Calculated properties

Task: estimate the r2SCAN meta-GGA result for Na3Au2Pb (space group Fmm2).
Answer: average volume per atom 24 Å^3/atom

Task: estimate the r2SCAN+rVV10 result for CuHgInTe3 (space group Cm, monoclinic).
Answer: average volume per atom 31 Å^3/atom